First-principles data

compound	space group	functional	formation energy [eV per atom]
ScYGe3	P63/mmc	r2SCAN	-0.61